DFT results

B1WC gives a neutral Be vacancy (site 2 of 2) in Be2ZnTe3 (Cc) (36-atom cell) (remark: doubtful: a hybrid seldom loses a moment, so this one has probably kept a false state from its start) a theoretical width of the largest electronic gap close to EF of 2.415 eV, a theoretical HOMO-LUMO gap of 0.000 eV, a total spin moment per cell of 0.000 μB and a maximum site-projected spin moment of 0.002 μB. HSE06+D3(BJ) gives a substitutional Bi impurity at the Se site (site 2 of 3) in WMo2S3Se3 (P3m1, no. 156) (1/12 substitution) a theoretical width of the largest electronic gap close to EF of 0.733 eV and a theoretical HOMO-LUMO gap of 0.000 eV. HSE predicts that a neutral Zn vacancy (site 3 of 4) in ordered Cd0.5Zn0.5O (Cm, no. 8) (simulation box of 32 atoms) has a theoretical width of the largest electronic gap close to EF of 0.914 eV, a theoretical HOMO-LUMO gap of 0.183 eV, a total spin moment per cell of 2 μB and a maximum site-projected spin moment of 0.557 μB. DD-RSH-CAM gives a substitutional vanadium impurity at the S site in sulfur trioxide (P2_1/c, no. 14) (1/8 substitution) (remark: doubtful) a theoretical width of the largest electronic gap close to EF of 6.692 eV, a theoretical HOMO-LUMO gap of 6.692 eV, a total spin moment per cell of 1 μB and a maximum site-projected spin moment of 0.847 μB.